Calculated properties

luzonite-type In₀.₂₅Ga₀.₇₅As (biaxially strained by -2.4% in the (001) plane) was studied in HSE06+D3(BJ)-ATM, where its calculated smallest direct gap equals 1.051 eV. Measurements on In0.25Ga0.75As (alloy, F-43m) find a band gap of 1.18 eV (film, strained on GaAs, optical measurement).

Within LAK, Pb₃Se₂Te in C2/c, monoclinic (remark: doubtful: it includes the strain energy of another functional's geometry) is found to have a heat of formation of -0.61 eV/atom.

Within PBE, an isolated sheet of HfTaSe₂Te₂ is found to have an electronic DOS in a window of about ±0.2 eV centered on the Fermi energy of 0.453 states/eV per atom.

SrPbNb₂O₆ in P4/mmm, tetragonal was studied in HSE06, where its calculated bandgap equals 0.00 eV.